Simulation summary

Task: estimate the vdW-DF2 result for Y on the In site (6-fold site) in trigonal Ni₂In₃ (P3̄m1) (x_Y = 16.7%).
Answer: electronic density of states near the Fermi level (within about 0.4 eV) 0.491 states/eV per atom

Task: estimate the r2SCAN+SOC result for a neutral missing Ta atom (site 2 of 2) in trigonal Ta₂TiC₃ (P3̄m1) (48-atom supercell).
Answer: electronic density of states near the Fermi level (within about 0.4 eV) 0.251 states/eV per atom

Task: estimate the HSE06+D3(BJ) result for trigonal TaW₃S₇Te (P3m1).
Answer: electronic density of states near the Fermi level (within about 0.4 eV) 0.174 states/eV per atom

Task: estimate the r²SCAN result for V5Mo (P-3m1).
Answer: electronic density of states near the Fermi level (within about 0.4 eV) 1.349 states/eV per atom

Task: estimate the GGA-PBEsol result for rhombohedral CaRuPd₂Ga₄ (R3̄m).
Answer: electronic density of states near the Fermi level (within about 0.4 eV) 0.398 states/eV per atom

Q: What does HSE12s give for Nb on the Zr site (3-fold site) in hexagonal Zr₃GeN₂ (P6₃/mmc) (1 in every 18 substituted)?
A: The electronic density of states near the Fermi level (within about 0.4 eV) is 0.292 states/eV per atom.

Q: What does BLYP give for As on the Si site (4-fold site) in orthorhombic Sr₂Cu₄ZnSi₃ (C222) (1 in every 9 substituted)?
A: The electronic density of states near the Fermi level (within about 0.4 eV) is 0.409 states/eV per atom.

Task: estimate the HISS result for cubic NbIr₇ (Fm3̄m).
Answer: electronic density of states near the Fermi level (within about 0.4 eV) 0.516 states/eV per atom

Q: What does HSEsol give for a neutral Sb antisite on the Al site in hexagonal Zr₅AlSb₃ (P6₃/mcm) (36-atom supercell)?
A: The electronic density of states near the Fermi level (within about 0.4 eV) is 0.379 states/eV per atom.

Task: estimate the GGA-PBEsol result for tetragonal Mo₃B₂ (P4/mbm).
Answer: electronic density of states near the Fermi level (within about 0.4 eV) 0.518 states/eV per atom

Q: What does r²SCAN give for a neutral missing Ga atom in orthorhombic Y₅Ga₂Sn (Fmmm) (32-atom supercell)?
A: The electronic density of states near the Fermi level (within about 0.4 eV) is 0.935 states/eV per atom.

Q: What does HSE12s give for hexagonal Ba₂Sr₃Al₅Sn (P6̄m2)?
A: The electronic density of states near the Fermi level (within about 0.4 eV) is 0.290 states/eV per atom.